Computed values

crystal; space group; case; theory; remark; mean electron mass [m_e]
CdBe7S5Se3; No. 156; -; r2SCAN meta-GGA; doubtful; 0.54
Sr2SnGeO6; No. 12; -; r2SCAN meta-GGA; -; 0.30
C8H4N2S2; No. 14; at 1.5 gigapascals; rVV10; doubtful; 4.00
C2N2Te; No. 64; at 3 gigapascals; rVV10; -; 0.81
ZnN2O6; No. 205; -; DFT (PBEsol); -; 7.49
C4H5IN2O; No. 2; under biaxial strain of -4.5% in the (010) plane, other dimensions fixed; rVV10; doubtful; 1.27
TaNbO5; No. 6; under biaxial strain of +2.4% in the (001) plane, other dimensions fixed; r2SCAN meta-GGA; doubtful; 0.51
CH7N7O4; No. 7; -3% biaxial strain parallel to (001); HSE06+D3(BJ); -; 5.82
RbSr2BiO5; Immm; -; LMBJ; -; 0.91
SrSnHf2O6; R3; -; DFT (PBEsol); -; 1.33
Rb2TeSeS4; No. 1; uniaxial [001] strain of -2.4%; DFT (PBEsol); -; 0.90
magnesium pyrophosphate; No. 14; same cell size and shape as Fe2P2O7; r2SCAN meta-GGA; -; 0.46